First-principles data

compound  space group  case  theory  remark  result
InGaZnO4  P2/m  Mg(Zn)–Vac(Zn) complex, with its cations ordered, net spin 1 μB at charge -1 and 0 μB at charge -2  r²SCAN  one charge is never the lowest (negative U)  mass-weighted displacement ΔQ between the charge states (-1/-2) 1.10 amu^½ Å; largest displacement of an atom between the charge states (-1/-2) 0.06 Å
m-ZrO2  -  Cl(O)–O(i) complex, charge -2, spin 1/2, on the O site with 3 Zr at a mean 2.09 Å, about C1 symmetry, nucleus: Zr with 7 O at 2.05 to 2.21 Å, 3.38 Å from the atom with the most spin  HSE06  hardly checked against measurements for such a metal; the orbital term is left out, and may be large; the isotropic part lacks core polarization  axial ⁹¹Zr hyperfine coupling b (A∥ = a + 2b) 0.62 MHz
hexagonal La2O3  P-3m1  Cr(La), net spin 2 μB at charge +1 and 3 μB at charge 0  HISS  from an extrapolated curve; such barriers missed their lab check, and real ones can be far lower  classical capture barrier from the configuration-coordinate curves (electron capture at charge +1) 0.17 eV
SiH3SiH2 on Si-precovered (11.8 nm⁻²), Si-terminated TaSi2(10-12)  -  1.53 nm² cell  r2SCAN+rVV10//rev-vdW-DF2  the same calculation in rev-vdW-DF2 missed its lab check on clean surfaces  formation energy (against SiH4(g) and H2(g)) -1.10 eV
fivefold site of FeF3(01-12)  -  reaction FeCl2* + F* → Fe vacancy + FeFCl2(g) at a top Fe atom (originally bonded to 5 F), 1.33 nm² cell  RPBE//r2SCAN+rVV10  not checked against measurements; a state may be metastable  desorption energy of the etch product 1.05 eV
hydroxylated monoclinic HfO2(-111), with 2.3 terminal OH and 2.3 bridging OH per nm²  -  reaction O-H* + SiI4 → O-SiI3* + HI (first ligand exchange), 1.31 nm² cell  RPBE//r2SCAN+rVV10  r2SCAN+rVV10 missed its lab check on barriers; a higher saddle may lie on the way; the reference surface relaxed to a lower form; the saddle may be that of another motion; the surface rearranged as it relaxed  activation barrier (from an intermediate) 0.40 eV; transition-state energy (relative to the separated reactants) 0.57 eV; reverse barrier (from an intermediate) 0.89 eV; overall barrier (largest rise from any state to a later one, desorption included) 0.57 eV
PtAl2  Fm-3m  fluorite-type structure, under a constant hydrostatic pressure of 4 GPa, in tension along [100], other stresses relaxed, stress and strain counted from the hydrostatic state  r²SCAN  past the first instability in r2SCAN  distance between the Al-Al neighbours that the load stretches most (at 55% tensile strain) 4.532 Å; distance between the Al-Al neighbours that the load stretches most (at 57.5% tensile strain) 4.605 Å; distance between the Al-Al neighbours that the load stretches most (at 60% tensile strain) 4.678 Å; distance between the Al-Al neighbours that the load stretches most (at 62.5% tensile strain) 4.751 Å
PbZrO3  Pbam  Ru(i)  r2SCAN with HSE06 band edges  a lower state may be missing  zero phonon line (hole capture at charge +1) 2.05 eV; relaxation energy (hole capture at charge +1) 0.62 eV; mean phonon energy (hole capture at charge +1) 47 meV; lower bound on the Huang Rhys factor (hole capture at charge +1) 13.1; classical barrier to nonradiative capture (hole capture at charge +1) 0.84 eV; emission width at 300 K (hole capture at charge +1) 0.47 eV
reaction Rh(MeCp)(chd)* → Rh(cyclo[CH2CHCHCHCHCH])(MeCp)* + H* on Rh(211) precovered with 7.9 O per nm²  -  1.78 nm² cell, chd: 1,3-cyclohexadiene  r2SCAN+rVV10//rev-vdW-DF2  the same calculation in rev-vdW-DF2 missed its lab check on clean surfaces' barriers; the surface itself rearranges; the layer rearranges into a higher form than its reference, and a lower one may exist; the slab's lower magnetic state isn't used  energy of the transition state relative to the gas-phase reactant -1.05 eV
SrTiO3 in the perovskite structure with 1 Nd and 1 Al substituting for Sr and Ti, respectively, per 8 f.u.  -  one quasi-random cell, stress-free, space group P1, pseudocubic axes a ≤ b ≤ c  PBEsol  not checked against measurements; the cell is polar, so this may be a frozen ferroelectric's response; omits the quantum motion that keeps real SrTiO3 non-polar; includes local shifts around the defects  ionic polarization from formal charges 6.0 μC/cm²
atomic O adsorbed on Si-terminated tetragonal WSi2(112) precovered with 14.5 Si per nm²  -  1.24 nm² cell  rev-vdW-DF2  the surface itself rearranges; the layer rearranges into a lower form than its reference; an adsorbed state may be short-lived; the search may have missed a lower arrangement of the layer  net Bader charge on the adsorbate -1.62 e; work function change on adsorption 0.10 eV; highest harmonic wavenumber of the adsorbate 667 cm-1
lone Cl adatom on free-standing phosphorene-like (puckered) monolayer GeSe  -  -  rev-vdW-DF2  a carrier spreads over the cell; one charge is never the lowest in HSE06 (negative U); its spin or shape changed in this method; such values missed their lab check  transition level above valence band (+1/0) -0.34 eV; transition level below conduction band (+1/0) 1.53 eV; transition level relative to the vacuum level (+1/0) -5.06 eV; transition level above valence band (0/-1) 0.34 eV; transition level below conduction band (0/-1) 0.85 eV; transition level relative to the vacuum level (0/-1) -4.37 eV